Calculated properties

* arsenic-vacancy–chlorine complex near the interface of Al$_{2}$O$_{3}$-capped cation-terminated In$_{0.5}$Ga$_{0.5}$As(001), 2.0 Å into the In0.5Ga0.5As from interface 1, the upper cation-terminated (001) face of In0.5Ga0.5As against Al2O3: HISS (remark: one site in one model; not checked against measurements) chlorine binding energy (positive when bound, relative to the free atom) for a charge-conserving reaction at q = +2 4.76 eV